Computed values

6H-SiC(0001) contacted by Cd by r²SCAN with HSE06 band edges (remark: this method failed its lab check) => n-type Schottky barrier 1.08 eV, p-type Schottky barrier 1.83 eV
amorphous ZrO2 on 4H-SiC by r²SCAN (remark: a learned potential made the glass) => mass density of the insulator 5.262 g/cm3, insulator ε∞ 4.525
Sb2Se3(101) (Pnma)/Cu3NbS4(110) (P-43m) junction by r²SCAN+rVV10 => minimum interfacial distance 2.31 Å
La2SiO5(010) (P21/c)/Rh(111) (Fm-3m) junction by r²SCAN+rVV10 (remark: this method missed its lab check) => out-of-plane high-frequency dielectric constant of the film 3.66